1. CH3C(C)C(CH2)O* dissociation to CH3C(C)C(CH)O* + H* at the (0001) surface of ruthenium: rev-vdW-DF2 (remark: this method missed its lab check) energy barrier for the surface reaction from the adsorbed initial state 0.76 eV
2. the reaction MoO(CH2CHCH2)* → MoO* + CH2CHCH2* on Mo(321): optB88-vdW//rev-vdW-DF2 (remark: the same calculation in rev-vdW-DF2 missed its lab check) energy barrier for the surface reaction from the adsorbed initial state 0.50 eV
3. the reaction IrF* → Ir* + F* on Ir(211): optB88-vdW//rev-vdW-DF2 (remark: the same calculation in rev-vdW-DF2 missed its lab check) energy barrier for the surface reaction from the adsorbed initial state 0.80 eV
4. the reaction CNH* → NH* + C* on Rh(111): r2SCAN+rVV10//rev-vdW-DF2 (remark: the same calculation in rev-vdW-DF2 missed its lab check; the slab's lower magnetic state isn't used) energy barrier for the surface reaction from the adsorbed initial state 1.35 eV